{"compound": "free-standing rs-MgO(110) (bulk space group Fm-3m, thickness of 10 cation layers)", "system": "2×2 cell, with 2 × (O replaced by 2 F) on each face per 50 Å² cell", "method": "one-shot HSE06 on r2SCAN+rVV10 orbitals and geometries", "remark": "not checked against measurements; the k-mesh can miss a band edge", "bulk-referenced electron affinity (average of the two surfaces) [eV]": 1.85}